MS1 gives a neutral H interstitial in LaInF6 in Fm-3m (32-atom cell) a total spin moment per cell of 1 Bohr magnetons.
DFT (LDA) predicts that a neutral missing Nb atom (v_Nb) in Ba2FeNbO6 in Fm-3m (cell size N_atoms = 40) (remark: not the ground state; doubtful: the moment doesn't fit the electron count, so bands are partly filled on this k-mesh) has a total spin moment per cell of 14.29 Bohr magnetons and a largest local magnetic moment (spin contribution) of 3.128 Bohr magnetons.
WC predicts that a neutral missing Zr atom (v_Zr) in vacancy-ordered double perovskite Cl6Rb2Zr (cell size N_atoms = 36) has a total spin moment per cell of 4 Bohr magnetons and a largest local magnetic moment (spin contribution) of 0.604 Bohr magnetons.
DFT-PBEsol gives an Ag dopant on a Si site (Ag_Si) in Ge2HfO8Si in Pm (substitution level 1/4) a total spin moment per cell of 1 Bohr magnetons and a largest local magnetic moment (spin contribution) of 0.272 Bohr magnetons.
r2SCAN+rVV10 predicts that a neutral Zn vacancy (site 1 of 3) in Zn3Al2O6 in R3m (44-atom cell) has a total spin moment per cell of 1.964 Bohr magnetons and a largest local magnetic moment (spin contribution) of 0.482 Bohr magnetons.
mBEEF gives a neutral H vacancy in K3H2F in I4/mmm (30-atom cell) a total spin moment per cell of 1.001 Bohr magnetons and a largest local magnetic moment (spin contribution) of 0.010 Bohr magnetons.
r2SCAN+D3(BJ) predicts that a Pt dopant on an Ag site (Pt_Ag) in AgO8P3 in C2/m (substitution level 1/4) (remark: doubtful: it relaxed to a cell whose proportions differ from the given one's by over 8%) has a total spin moment per cell of 1 Bohr magnetons and a largest local magnetic moment (spin contribution) of 0.637 Bohr magnetons.
DFT-PBEsol gives a neutral Na vacancy in NaIO3 in Pnma (40-atom cell) a total spin moment per cell of 1 Bohr magnetons and a largest local magnetic moment (spin contribution) of 0.405 Bohr magnetons.